DFT results

r2SCAN predicts that a Ga atom (bonded to 4 O; 2.58 Å from the defect) at interstitial H (charge +1; as a hydroxyl; nearest metals In at 2.3 Å, Ga at 2.4 Å, In at 2.5 Å, Ga at 2.6 Å and Ga at 2.9 Å) in InGaZnO4 (amorphous) (remark: not checked against measurements; a learned potential made the glass; without the cell's charged background, about 0.2 eV higher per unit of positive charge; with the core hole its sign may differ) has a Ga 1s XPS binding energy shift (initial-state approximation) referenced to the mean of all Ga sites in the defect-free film of 0.26 eV and an initial-state Ga 1s core-level shift (CLS) from the same atom's binding energy in the pristine structure of 0.18 eV.